{"compound": "zircon-type ZrSiO₄", "system": "nitrogen-on-oxygen substitution next to an aluminum-on-silicon substitution, defect charge +3, C1 point symmetry", "method": "RPBE at r2SCAN's lattice", "bond length N-O (at the defect) [Å]": 1.174}
{"compound": "hexagonal lanthanum(III) oxide", "system": "silicon-on-lanthanum substitution next to a nitrogen-on-oxygen substitution, q = +3, 4-coordinate O site, point group C1", "method": "RPBE at r2SCAN's lattice", "bond length N-O (at the defect) [Å]": 1.379, "mean distance from Si to 3 O neighbours (for the defect's Si) [Å]": 1.652}
{"compound": "cubic indium sesquioxide", "system": "nitrogen-on-oxygen substitution next to a gallium-on-indium substitution, defect charge +2, C1 point symmetry", "method": "HSE06 at r2SCAN's lattice", "bond length N-O (at the defect) [Å]": 1.349}